Simulation summary

We ran rVV10 on triclinic Hf2SSe3 [P-1, No. 2] and found that its orientationally averaged effective hole mass (harmonic average) is 0.287 m_e.
We ran PBEsol on tetragonal Ba2Ca2InGa3Al4 [I4mm, No. 107] and found that its bulk modulus is 36 GPa.
We ran vdW-DF3-opt2 on monoclinic BaCu2SiSe2Te2 [C2, No. 5] and found that its mean atomic volume is 27 A^3/atom.
When monoclinic RbAlTe2 [C2/c, No. 15] is calculated with r2SCAN+D3(BJ), the E_f is -1.0 eV atom⁻¹.
We ran PBEsol on RbTlGeCl5Br [Imm2] and found that its softest optical mode frequency at q = 0 (negative if unstable) is 17.47 cm⁻¹, its average high-frequency dielectric constant is 3.773 and its static refractive index n(0) averaged over directions is 1.942.
When rhombohedral Cu4SiP [R-3m, No. 166] is calculated with PET-OMat-S (machine-learned potential) (remark: without LO-TO splitting), the highest optical phonon frequency at Γ is 334 cm⁻¹.
When cubic In4As3P [Pm-3m, No. 221] is calculated with LDA, the E_f is -0.1 eV atom⁻¹.
We ran HSE06 on YIn3O6 [R3] and found that its calculated bandgap is 3.5 eV.
We ran r2SCAN on RhCo2Sn [P4/mmm] and found that its mean atomic volume is 14 A^3/atom.
We ran PBEsol on NbAuAl [I4mm] and found that its softest optical mode frequency at q = 0 (negative if unstable) is 114.6 cm⁻¹, its basal-plane ρe-ph at room temperature is 35.35 μΩ·cm, its phonon resistivity ρph parallel to c at room temperature is 82.29 μΩ·cm, its EPC constant λ is 0.768 and its electronic mean free path at room temperature is 4.007 nm.
When trigonal Be3ZnS3Se [P3m1, No. 156] is calculated with mBJ, the electron effective mass m* is 0.51 m_e.
When rhombohedral PtPbF6 [R-3, No. 148] is calculated with AK13, the calculated smallest direct gap is 3.000 eV.